With PBEsol ΔSCF on r2SCAN+rVV10 geometries, we obtain for a surface Ru atom (bonded to 9 Ru, and to C of the adsorbate; level with the adsorbate-free surface's top heavy atom; one of 9 alike) beside the adsorbed product of the step AlMe2* → AlMe* + Me* (earlier: AlMe3 monomer dissociates at its bond to Me) on clean Ru(0001) surface (adsorption density 0.99 nm⁻²) (remark: its lab check passed, but had no case like this; one Me had left the Al atom beforehand, which the equation doesn't show; the product may have lower forms) a core-level Ru 3d5/2 binding energy (from the Fermi level, calibrated to one measured line) of 279.82 eV and a core-level Ru 3d5/2 binding-energy shift (relative to the substrate's own line) of -0.17 eV. With PBEsol ΔSCF on r2SCAN+rVV10 geometries, we obtain for a surface Ru atom (bonded to 6 Al and 4 Ru, and to Ru of the adsorbate; 0.1 Å above the adsorbate-free surface's top heavy atom; Ru-Al 2.56 to 2.66 Å, Ru-Ru 2.97 to 3.07 Å, Ru-adsorbate Ru 2.35 Å) beside intact adsorbed (benzene)(1,3-cyclohexadiene)ruthenium on clean (110) surface of RuAl (adsorption density 1.00 nm⁻²) (remark: its lab check passed, but had no case like this; partly dissociated, with a bond stretched by over 18%; its calibration, in a metal, may not carry over; at best metastable, as a reacted form is lower) a core-level Ru 3d5/2 binding energy (from the Fermi level, calibrated to one measured line) of 279.08 eV. Calculations on a Ru atom (in a molecule with no bond to the surface; bonded to 10 C) of intact adsorbed (2,4-dimethylpentadienyl)(ethylcyclopentadienyl)ruthenium on hydroxylated α-Al2O3(0001), with 15.3 bridging OH per nm² (coverage 0.73 per nm²) with PBEsol ΔSCF on r2SCAN+rVV10 geometries (remark: its lab check passed, but had no case like this; its calibration, in a metal, may not carry over; less sure for a transition metal in a compound) yield a core-level Ru 3d5/2 binding energy (from the vacuum level of the adsorbate-free surface, calibrated to one measured line) of 284.69 eV. Calculations on a Ru atom (bonded to 6 C, and to 4 W of the surface) of intact adsorbed Ru(EtCp)2 on clean W(110) surface (adsorption density 0.88 nm⁻²) with PBEsol ΔSCF on r2SCAN+rVV10 geometries (remark: its lab check passed, but had no case like this; partly dissociated, with a bond stretched by over 18%; its calibration, in a metal, may not carry over; less sure for a transition metal in a compound) yield a core-level Ru 3d5/2 binding energy (from the Fermi level, calibrated to one measured line) of 279.94 eV.